First-principles data

We ran RPBE on ordered Ta-for-Mo substitution (1 per 16 Mo sites) in Mo in #229 (Mo15Ta (Pm-3m), neutral cell, [100] uniaxial tension with lateral and shear stresses relaxed) (remark: not checked against measurements; earlier instabilities weren't tested; too small to tell from the k-mesh's error) and found that its change in the ideal tensile strength from the pure host's is -1.2 %.